Calculated properties

| compound | case | theory | remark | common logarithm of the net per-site reaction rate in s⁻¹ at 150 °C, competition from other reactions ignored | common logarithm of the net per-site reaction rate in s⁻¹ at 250 °C, competition from other reactions ignored | common logarithm of the net per-site reaction rate in s⁻¹ at 350 °C, competition from other reactions ignored | common logarithm of the net per-site reaction rate in s⁻¹ at 450 °C, competition from other reactions ignored |
|---|---|---|---|---|---|---|---|
| amorphous SiO2 with 4.1 OH per nm², carrying the product of O-H* + RuCpEt(CO)2 → O-Ru(C5H5)(CO)2* + C2H6 | reaction Ru(C5H5)(CO)2* + H2 → RuH(CO)2* + CpH, 1.45 nm² supercell, gas pressure 10 Pa | transition-state theory on rev-vdW-DF2//r2SCAN+rVV10 | not checked against measurements; one patch of a glass that a learned potential made; other bonds change too; the precursor's own reaction is doubtful; the slab has a lower form; with estimated vibrations | -17.6 | -13.6 | -10.8 | -8.7 |